GGA-PBEsol run on rhombohedral Hf1 Os1 Pd1 Sb2 Zr1 in R3m finished: heat of formation = -0.68 eV/atom
HSEsol run on triclinic KYSnS4 (potassium yttrium tin sulfide) in P-1 finished: heat of formation = -1.40 eV/atom
r²SCAN run on orthorhombic Ti4MoAl intermetallic in Cmmm finished: heat of formation = -0.21 eV/atom
HSE06+D3 run on rhombohedral Ba1 Ga1 H1 Si1 in R3m finished: heat of formation = -0.45 eV/atom